## Cu2Sn2Th (space group #139), non-spin-polarized
r2SCAN+rVV10 results
density: 9.55 g/cm³
cohesive energy: 4.66 eV/atom
states at Fermi level: 0.335 per eV per atom

## RhV (space group #65)
r2SCAN+rVV10 results
density: 9.60 g/cm³
energy above competing phases: -43 meV/atom
cohesive energy: 5.82 eV/atom
states at Fermi level: 0.46 per eV per atom

## CaHf2Pt2 (space group #139), non-spin-polarized
DFT (r2SCAN) results
volume: 20.5 Å³ per atom

## I4K3Tl (space group #221)
r2SCAN+rVV10 results
density: 4.03 g/cm³
energy above competing phases: 4 meV/atom
cohesive energy: 2.81 eV/atom

## Be2TeSe (space group P-4m2), (112) surface
r2SCAN+rVV10 results
semilocal ionisation energy: 5.53 eV
semilocal electron affinity: 3.42 eV

## Dy3IrNi2Zn3 (space group #189)
DFT (r2SCAN) results
volume: 18.0 Å³ per atom

## Al3CuP2Se2 (space group #115)
r2SCAN+rVV10 results
formation energy: -0.73 eV per atom

## Al knocked out of GaAs at +2.2% strain
VASP (LDA) results
displacement threshold: 7.25 eV
least electron energy that displaces: 82.5 keV
energy of the Frenkel pair: 4.02 eV
barrier against return: 0.394 eV

## N3NiTh2 (space group #71)
DFT (r2SCAN) results
formation energy: -1.44 eV per atom

## O6P2Pd (space group #53)
r2SCAN+rVV10 results
net magnetic moment: 0.00 μB per atom

## (001) epsilon-Ag3Sn surface (space group #59), another termination
DFT (r2SCAN) results
surface energy: 0.68 J/m²

## magnesium scandium selenide spinel
r2SCAN+rVV10 results
volume: 24.7 Å³ per atom